First-principles data

Calculations on Al5Cu in Pmmn, #59 (at 4.5 GPa) with DFT-r2SCAN yield a longest Cu–X distance (X = first-shell neighbor) of 2.792 angstrom and a relative volume variation of -4.224 %.
With DFT-PBE, we obtain for LiCuInS3 in Imm2 (at 1.5 GPa) a longest Cu–X distance (X = first-shell neighbor) of 2.325 angstrom and a relative volume variation of -2.714 %.
Calculations on BaSrCu2O4 in Amm2 (+0.8% uniaxial strain along [100]) with DFT-PBE yield a longest Cu–X distance (X = first-shell neighbor) of 2.051 angstrom and an average Poisson strain of -0.187 %.
With PBE+D3(BJ), we obtain for Cl4CuIn in P2/m, #10 (at 8 GPa) a longest Cu–X distance (X = first-shell neighbor) of 2.450 angstrom and a relative volume variation of -17.52 %.
With DFT-PBEsol, we obtain for NiCuAl2 in P2/m (+0.5% biaxial strain in the (001) plane) a longest Cu–X distance (X = first-shell neighbor) of 2.724 angstrom and a strain perpendicular to the (001) plane of -0.306 %.
Calculations on Cu3CSe in Amm2 (+1.6% uniaxial strain along [010]) with DFT-PBE yield a longest Cu–X distance (X = first-shell neighbor) of 2.069 angstrom and an average Poisson strain of -0.641 %.
With DFT-r2SCAN, we obtain for Ni3Cu3Sn2 in Pm (+1% uniaxial strain along [100]) a longest Cu–X distance (X = first-shell neighbor) of 2.880 angstrom and an average Poisson strain of -0.362 %.
Calculations on Au7Cu3 in C2 (-3% biaxial strain in the (100) plane) with DFT-PBE yield a longest Cu–X distance (X = first-shell neighbor) of 3.181 angstrom and a strain perpendicular to the (100) plane of 5.171 %.
Calculations on Al4CuRu in Cmmm, #65 with DFT (LDA) yield a longest Cu–X distance (X = first-shell neighbor) of 3.134 angstrom.
With DFT-PBE, we obtain for ordered Cu3Sn0.5Ge0.5 in Pmm2, #25 (uniaxial [001] strain of +1%) a longest Cu–X distance (X = first-shell neighbor) of 2.931 angstrom and an average Poisson strain of -0.386 %.
Calculations on AgCuS in Cmcm, #63 (uniaxial [100] strain of +2.4%) with DFT-r2SCAN yield a longest Cu–X distance (X = first-shell neighbor) of 2.302 angstrom and an average Poisson strain of -1.112 %.
Calculations on Al3CoCuRu in Amm2, #38 (uniaxial [100] strain of -1.2%) with DFT-PBE yield a longest Cu–X distance (X = first-shell neighbor) of 2.970 angstrom and an average Poisson strain of 0.439 %.